First-principles data

## GaAlP2 (space group No. 160), Al_Ga defect, under the most favorable growth conditions for the defect
r²SCAN with HSE06 band edges results
formation energy in the 0 charge state with the Fermi level at the valence band maximum: 0.00 eV

## Bi2(SeO3)2(SeO4) (space group No. 15), F_O defect, Wyck. 8f, x/a = 0.21, y/b = 0.4, z/c = 0.02
r²SCAN with HSE06 band edges results
(+1/0) charge transition level above the VBM: 2.33 eV
(+1/0) charge transition level below the CBM: 2.66 eV
(0/−1) charge transition level above the VBM: 3.04 eV
(0/−1) charge transition level below the CBM: 1.95 eV

## Zn4TeSe3 (space group No. 160), V_Te defect
r²SCAN+rVV10 with HSE06 band edges results
emission linewidth at 300 K for hole capture by the -2 charge state: 0.32 eV

## wurtzite AlN, Ca_Al-Ca_Al pair
hybrid DFT (HSE06) results
association energy (positive = bound) for (Ca_Al-Ca_Al)^{+2} from Ca_Al^{+1} + Ca_Al^{+1}: -0.11 eV
association energy (positive = bound) for (Ca_Al-Ca_Al)^{+1} from Ca_Al^{0} + Ca_Al^{+1}: 0.26 eV
association energy (positive = bound) for (Ca_Al-Ca_Al)^{0} from Ca_Al^{0} + Ca_Al^{0}: 0.17 eV
association energy (positive = bound) for (Ca_Al-Ca_Al)^{-1} from Ca_Al^{-1} + Ca_Al^{0}: 0.19 eV
association energy (positive = bound) for (Ca_Al-Ca_Al)^{-2} from Ca_Al^{-1} + Ca_Al^{-1}: -0.64 eV

## Ge4Se9 (space group No. 29), Sb_Se defect, on the 4a site, fractional coordinates 0.15, 0.34, 0.48
hybrid DFT (HSE06) results
(+1/0) charge transition level above the VBM: 0.89 eV
(+1/0) charge transition level below the CBM: 1.47 eV
(0/−1) charge transition level above the VBM: 1.73 eV
(0/−1) charge transition level below the CBM: 0.62 eV

## TlTcBr6 (space group No. 12)
r²SCAN+rVV10 results
calculated monolayer band gap: 0.50 eV
calculated single-layer band gap including spin-orbit interaction: 0.51 eV

## BaSr3S4 (space group P4/mmm), (111) surface, ending in half a plane of BaS over SrS
r²SCAN+rVV10 results
γ_surf: 0.6 J/m²

## RbKS (space group No. 62), V_Rb defect
r²SCAN+rVV10 with HSE06 band edges results
remark: further charges may be stable
FWHM at 300 K of the luminescence from electron capture by a centre of charge 0: 0.41 eV

## C8H8NO9Pr (space group No. 2), (1 -1 0)-oriented surface, outermost layer a half layer of H, subsurface C, H, HO, 2 H, CO, C and CHO3, from the bulk band edges
r²SCAN+rVV10 results
remark: 4f levels left out
ionization energy: 5.6 eV

## Sr3Si2As4 (space group No. 15), neutral V_Sr defect, Wyckoff position 4e at (0, 0.81, 0.25), Sr-rich limit
r²SCAN+rVV10 results
formation energy E_f: 5.3 eV

## Al2SbAs (space group No. 115), (1 0 0)-oriented surface, outermost layer AlSb, subsurface AlAs, from the bulk band edges
hybrid DFT (HSE06) results
ionization energy: 5.4 eV

## Zn2SnSe4 (space group No. 82), Li_Zn defect, on the 2a site, fractional coordinates 0, 0, 0
hybrid DFT (HSE06) results
(0/−1) charge transition level above the VBM: 0.07 eV
(0/−1) charge transition level below the CBM: 1.70 eV

## Ge4Te3Se (space group No. 160), V_Ge defect, 9b site (0.16, 0.84, 0.33), under growth conditions most favorable to the defect
r²SCAN+rVV10 with HSE06 band edges results
remark: Its formation energy is below zero at every Fermi level, so either the crystal takes up this defect in bulk, or a competing phase that would limit it isn't listed
formation energy in the 0 charge state with the Fermi level at the valence band maximum: -0.52 eV
formation energy in the -1 charge state with the Fermi level at the valence band maximum: -0.52 eV
formation energy in the -2 charge state with the Fermi level at the valence band maximum: -0.52 eV

## CaZrGeO5 (space group No. 2), (1 0 0)-oriented surface, outermost layer GeO, subsurface O, from the bulk band edges
hybrid DFT (HSE06) results
ionization energy: 9.8 eV

## Ga2SbP (space group No. 122), H_i defect
r²SCAN with HSE06 band edges results
zero-phonon line for hole capture in charge state 0: 1.10 eV
lattice reorganization energy λ (h⁺ capture, initial q = 0): 0.32 eV
mean energy of the phonons coupled to hole capture by a centre of charge 0: 116 meV
ΔE_b (classical, nonradiative hole capture, q = 0): 0.48 eV
luminescence band maximum for radiative capture of a hole by the defect with charge 0: 0.78 eV
emission linewidth at 300 K for hole capture by the 0 charge state: 0.46 eV

## Zr6Pt7Al16 (space group No. 225), (1 1 1)-oriented surface, outermost layer 3 Zr, subsurface 3 Al and, on the other side, outermost layer 3 Al, subsurface Pt4Al2
DFT (r2SCAN) results
averaged surface energy E_surf: 1.71 J/m²
mean surface stress (f_xx + f_yy)/2 (tension positive): 2.4 N/m

## SrNi(SeO4)2 (space group No. 148), (10-14)-oriented surface, outermost layer O, subsurface O and O, from the bulk band edges
hybrid DFT (HSE06) results
ionization energy: 8.8 eV

## K3Zn2F7 (space group I4/mmm), self-trapped hole
DFT (r2SCAN) results
self-trapping energy: 0.93 eV
trap level above the valence band edge: 2.55 eV
lattice deformation energy: 1.62 eV
hopping activation energy E_a: 0.30 eV

## cubic Sc2O3 (space group No. 206), Mg_Sc-V_Sc pair
hybrid DFT (HSE06) results
remark: Mg_Sc–v_Sc(-4) may not be converged
association energy (positive = bound) for E_F = E_v + E_g/2: -0.84 eV
association energy (positive = bound) for n-type limit, E_F = E_c: -0.84 eV

## inverse spinel CuGa2O4 (space group No. 74), (0 0 1)-oriented surface, outermost layer a half layer of Ga, subsurface 2 O, from the bulk band edges
hybrid DFT (HSE06) results
ionization energy: 8.8 eV

## CoGeTe3 (space group R-3)
r²SCAN+rVV10 results
shortest Ge–Ge bond length: 2.39 Å
nearest-neighbour bond length d(Co–Te): 2.59 Å

## Sc2GeO5 (space group C2/c), neutral Sc vacancy, site 8f at 0.15 0.35 0.94, Sc-rich
DFT (r2SCAN) results
formation energy E_f: 14.4 eV

## ZnP2S6 (space group No. 15), V_S defect, Wyck. 8f, x/a = 0.13, y/b = 0.29, z/c = 0.1
DD-RSH-CAM results
remark: further charges may be stable
(+2/0) charge transition level above the VBM: 1.25 eV
(+2/0) charge transition level below the CBM: 2.35 eV

## HgZnTe2 (space group No. 26), (1 0 0)-oriented surface, outermost layer ZnTe, subsurface HgTe and, on the other side, outermost layer HgTe, subsurface ZnTe
r²SCAN+rVV10 results
averaged surface energy E_surf: 0.29 J/m²
mean surface stress (f_xx + f_yy)/2 (tension positive): 0.3 N/m